Calculated properties

We ran harmonic transition-state theory on r2SCAN+rVV10//rev-vdW-DF2 on the splitting of surface-bound RhCl(CO)<sub>2</sub> into surface-bound Rh(CO)<sub>2</sub> and Cl on the Al/Rh-terminated (110) face of RhAl already carrying 5.9 CH<sub>3</sub> adsorbates per square nanometer (1.01 nm² cell) (remark: the same calculation in rev-vdW-DF2 missed its lab check on clean surfaces' barriers; it may split as it lands; no saddle, as the path falls straight to the products; may be too fast, as any rise to the separated fragments isn't counted) and found that its log10 k<sub>fwd</sub> (s⁻¹) at 200 °C is 13.0, its log10 k<sub>fwd</sub> (s⁻¹) at 300 °C is 13.1 and its log10 k<sub>fwd</sub> (s⁻¹) at 400 °C is 13.1.
When Mo(C<sub>6</sub>H<sub>6</sub>)<sub>2</sub>(ads) → Mo(C<sub>6</sub>H<sub>6</sub>)(ads) + C<sub>6</sub>H<sub>6</sub>(ads) on Si-terminated MoSi<sub>2</sub>(112) (tetragonal phase) precovered with 19.4×10¹⁴ Mo atoms/cm² (1.65 nm² cell) is calculated with harmonic transition-state theory on r2SCAN+rVV10//rev-vdW-DF2 (remark: the same calculation in rev-vdW-DF2 missed its lab check on clean surfaces' barriers; the surface itself rearranges; an adsorbed state may be short-lived; the barrier may be far too high, as the path may not begin at the reactant's lowest pose; only an estimate, as no saddle converged; may be too fast, as any rise to the separated fragments isn't counted), the log10 k<sub>fwd</sub> (s⁻¹) at 200 °C is -7.3, the log10 k<sub>fwd</sub> (s⁻¹) at 300 °C is -3.8 and the log10 k<sub>fwd</sub> (s⁻¹) at 400 °C is -1.3.
When Ru(cyclo-CH<sub>2</sub>CHCHCHCHCH)(C<sub>6</sub>H<sub>6</sub>)* → Ru(C<sub>6</sub>H<sub>6</sub>)* + cyclo-CH<sub>2</sub>CHCHCHCHCH* on Ru(0001) is calculated with harmonic transition-state theory on rev-vdW-DF2 (remark: this method missed its lab check on barriers; an adsorbate's ring lies on the surface, and has nearly left its metal; the barrier may be far too high, as the path may not begin at the reactant's lowest pose), the log10 k<sub>fwd</sub> (s⁻¹) at 200 °C is 3.5, the log10 k<sub>fwd</sub> (s⁻¹) at 300 °C is 5.4 and the log10 k<sub>fwd</sub> (s⁻¹) at 400 °C is 6.8.
When the reaction Ni(acac)* → Ni(CH3C(O)CHC(CH2)O)* + H* on Al-terminated NiAl(100) (acac: acetylacetonate) is calculated with harmonic transition-state theory on RPBE//rev-vdW-DF2, the log10 k<sub>fwd</sub> (s⁻¹) at 200 °C is 3.7, the log10 k<sub>fwd</sub> (s⁻¹) at 300 °C is 5.2, the log10 k<sub>fwd</sub> (s⁻¹) at 400 °C is 6.2 and the log10 of the reverse rate constant in s⁻¹ at 300 °C, per site at unit coverages is -0.4.
When the reaction MoCp(CO)2(NO)* → MoCp(CO)(NO)* + CO* on Mo(321) precovered with 10.8 O per nm² (1.67 nm² cell) is calculated with harmonic transition-state theory on rev-vdW-DF2 (remark: this method missed its lab check on clean surfaces' barriers; may be too fast, as any rise to the separated fragments isn't counted), the log10 k<sub>fwd</sub> (s⁻¹) at 200 °C is 3.3, the log10 k<sub>fwd</sub> (s⁻¹) at 300 °C is 5.0, the log10 k<sub>fwd</sub> (s⁻¹) at 400 °C is 6.1 and the log10 of the unblocked reaction probability per gas-surface encounter at 300 °C (no blocking by the layer) is 0.0.
When the reaction Si<sub>3</sub>H<sub>8</sub>* → SiH<sub>3</sub>SiH<sub>2</sub>* + SiH<sub>3</sub>* on Ni/Si-terminated NiSi(111) precovered with 2.6 PF<sub>3</sub> per nm² (1.16 nm² cell) is calculated with harmonic transition-state theory on optB88-vdW//rev-vdW-DF2 (remark: the same calculation in rev-vdW-DF2 missed its lab check on clean surfaces' barriers; an adsorbed state may be short-lived; the layer rearranges into a higher form than its reference, and a lower one may exist; a lower path, on which other bonds change too, may exist), the log10 k<sub>fwd</sub> (s⁻¹) at 200 °C is -1.7, the log10 k<sub>fwd</sub> (s⁻¹) at 300 °C is 0.5 and the log10 k<sub>fwd</sub> (s⁻¹) at 400 °C is 2.1.
When the reaction Ru(CH3C(CH)C(CH2)CH3)* → Ru* + CH3C(CH)C(CH2)CH3* on Al/Ru-terminated RuAl(110) is calculated with harmonic transition-state theory on rev-vdW-DF2 (remark: this method missed its lab check on barriers), the log10 k<sub>fwd</sub> (s⁻¹) at 200 °C is 4.7, the log10 k<sub>fwd</sub> (s⁻¹) at 300 °C is 6.1, the log10 k<sub>fwd</sub> (s⁻¹) at 400 °C is 7.1 and the log10 of the reverse rate constant in s⁻¹ at 300 °C, per site at unit coverages is 7.9.
When the elementary step CCHC* → CHC* + C* over Rh(111) in the presence of 4.0 preadsorbed C* per nm² (1.01 nm² cell) is calculated with harmonic transition-state theory on RPBE//rev-vdW-DF2 (remark: the layer rearranges into a higher form than its reference, and a lower one may exist), the log10 k<sub>fwd</sub> (s⁻¹) at 200 °C is -1.5, the log10 k<sub>fwd</sub> (s⁻¹) at 300 °C is 1.2, the log10 k<sub>fwd</sub> (s⁻¹) at 400 °C is 3.1 and the log10 of the reverse rate constant in s⁻¹ at 300 °C, per site at unit coverages is 5.7.
We ran harmonic transition-state theory on rev-vdW-DF2 on the surface step CH<sub>3</sub>N(C)CH<sub>2</sub>C(CH<sub>3</sub>)O* + O* → CH<sub>3</sub>N(C)CH<sub>2</sub>C(CH<sub>2</sub>)O* + OH* on the (111) face of nickel (remark: this method missed its lab check on barriers; the barrier may be too low, as DFT didn't follow the whole path) and found that its log10 of the forward rate constant in s⁻¹ at 200 °C, per site at unit coverages is 7.0, its log10 of the forward rate constant in s⁻¹ at 300 °C, per site at unit coverages is 8.1, its log10 of the forward rate constant in s⁻¹ at 400 °C, per site at unit coverages is 8.8 and its log10 of the reverse rate constant in s⁻¹ at 300 °C, per site at unit coverages is 6.0.
When the reaction AlH(CH3)2* → AlH(CH3)* + CH3* on Al/Ir-terminated IrAl(110) precovered with 2.9 PF3 per nm² (1.02 nm² cell) is calculated with harmonic transition-state theory on rev-vdW-DF2 (remark: this method missed its lab check on clean surfaces' barriers; a bond is so stretched that an adsorbate may be little more than its pieces; the layer rearranges into a higher form than its reference, and a lower one may exist), the log10 k<sub>fwd</sub> (s⁻¹) at 200 °C is 8.5, the log10 k<sub>fwd</sub> (s⁻¹) at 300 °C is 9.3, the log10 k<sub>fwd</sub> (s⁻¹) at 400 °C is 9.8 and the log10 of the reverse rate constant in s⁻¹ at 300 °C, per site at unit coverages is 5.1.
We ran harmonic transition-state theory on rev-vdW-DF2 on the reaction HfNF* + H* → HfN* + HF* on Hf/N-terminated HfN(100) (remark: this method missed its lab check on barriers; freeing the products takes more than this barrier; a lower minimum lies just before the saddle; only an estimate, as no saddle converged; a reactant or product has no intact minimum) and found that its log10 of the forward rate constant in s⁻¹ at 200 °C, per site at unit coverages is -15.1, its log10 of the forward rate constant in s⁻¹ at 300 °C, per site at unit coverages is -10.1 and its log10 of the forward rate constant in s⁻¹ at 400 °C, per site at unit coverages is -6.6.
When the reaction Ir(EtCp)(CO)2* → Ir(cyclo[C(CHCH3)CHCHCHCH])(CO)2* + H* on Ir(111) precovered with 1.9 (EtCp) per nm² (1.61 nm² cell) is calculated with harmonic transition-state theory on rev-vdW-DF2 (remark: this method missed its lab check on clean surfaces' barriers; an adsorbate's ring lies on the surface, and has nearly left its metal; may be too fast, as any rise to the separated fragments isn't counted), the log10 k<sub>fwd</sub> (s⁻¹) at 200 °C is 9.6, the log10 k<sub>fwd</sub> (s⁻¹) at 300 °C is 10.3 and the log10 k<sub>fwd</sub> (s⁻¹) at 400 °C is 10.7.
We ran harmonic transition-state theory on optB88-vdW//rev-vdW-DF2 on the reaction SiFN(CH3)2* → N(CH3)2* + SiF* on Co/Si-terminated CoSi2(110) (remark: the same calculation in rev-vdW-DF2 missed its lab check on barriers; the surface itself rearranges) and found that its log10 k<sub>fwd</sub> (s⁻¹) at 200 °C is 7.9, its log10 k<sub>fwd</sub> (s⁻¹) at 300 °C is 9.0 and its log10 k<sub>fwd</sub> (s⁻¹) at 400 °C is 9.7.
We ran harmonic transition-state theory on rev-vdW-DF2 on the reaction HCl* → Cl* + H* on Si-terminated Mo3Si(110) precovered with 11.8 O per nm² (1.35 nm² cell) (remark: this method missed its lab check on clean surfaces' barriers; the surface itself rearranges; an adsorbed state may be short-lived; the layer has a lower arrangement that the search missed) and found that its log10 k<sub>fwd</sub> (s⁻¹) at 200 °C is 5.6, its log10 k<sub>fwd</sub> (s⁻¹) at 300 °C is 6.9 and its log10 k<sub>fwd</sub> (s⁻¹) at 400 °C is 7.7.
We ran harmonic transition-state theory on RPBE//rev-vdW-DF2 on CHOH(ads) → COH(ads) + H(ads) on Al-terminated D023-ZrAl<sub>3</sub>(110) and found that its log10 k<sub>fwd</sub> (s⁻¹) at 200 °C is 0.6, its log10 k<sub>fwd</sub> (s⁻¹) at 300 °C is 2.7, its log10 k<sub>fwd</sub> (s⁻¹) at 400 °C is 4.2 and its log10 of the reverse rate constant in s⁻¹ at 300 °C, per site at unit coverages is 9.0.
We ran harmonic transition-state theory on r2SCAN+rVV10//rev-vdW-DF2 on the dissociation of adsorbed Ta(CH<sub>3</sub>OH)(CH<sub>3</sub>O)<sub>2</sub>(NH<sub>2</sub>) to adsorbed Ta(CH<sub>3</sub>O)<sub>2</sub>(NH<sub>2</sub>) and CH<sub>3</sub>OH on N-terminated ε-TaN(10-11) (remark: the same calculation in rev-vdW-DF2 missed its lab check on barriers) and found that its log10 k<sub>fwd</sub> (s⁻¹) at 200 °C is 10.8, its log10 k<sub>fwd</sub> (s⁻¹) at 300 °C is 11.6, its log10 k<sub>fwd</sub> (s⁻¹) at 400 °C is 12.2 and its log10 of the reverse rate constant in s⁻¹ at 300 °C, per site at unit coverages is 4.2.